DFT results

gaseous V(NtBu)I3, name: (tert-butylimido)triiodovanadium
functional: ωB97M-V//ωB97X-D3(BJ)
positive-ion energy change on relaxing from the neutral's geometry: -0.19 eV
E(anion, optimized) − E(anion, neutral geometry): -0.50 eV

gaseous As(NEt2)2(OH), name: bis(diethylamino)(hydroxy)arsine
functional: ωB97M-V//ωB97X-D3(BJ)
positive-ion energy change on relaxing from the neutral's geometry: -0.48 eV

gaseous NbF4(NHtBu), name: (tert-butylamido)tetrafluoroniobium
functional: ωB97M-V//ωB97X-D3(BJ)
remark: the ion is at best metastable
positive-ion energy change on relaxing from the neutral's geometry: -1.09 eV

gaseous Pt(CO)3(SMe2), name: tricarbonyl(dimethyl sulfide)platinum
functional: ωB97M-V//ωB97X-D3(BJ)
positive-ion energy change on relaxing from the neutral's geometry: -0.72 eV

gaseous W(CO)4(PMe3), name: tetracarbonyl(trimethylphosphine)tungsten
functional: ωB97M-V//ωB97X-D3(BJ)
positive-ion energy change on relaxing from the neutral's geometry: -0.24 eV
E(anion, optimized) − E(anion, neutral geometry): -0.16 eV

gaseous InCl2(hfac), name: dichloro(hexafluoroacetylacetonato)indium
functional: ωB97M-V//ωB97X-D3(BJ)
positive-ion energy change on relaxing from the neutral's geometry: -0.67 eV
E(anion, optimized) − E(anion, neutral geometry): -0.58 eV